Simulation summary

- gaseous RuHCl, name: chlorohydridoruthenium: ωB97M-V//ωB97X-D3(BJ) Ru 4d share of the extra electron's orbital in the relaxed anion 48 %, Ru 5s share of the extra electron's orbital in the relaxed anion 45 %, H 1s share of the extra electron's orbital in the relaxed anion 5 %, root-mean-square radius of the extra electron's orbital in the relaxed anion 1.7 Å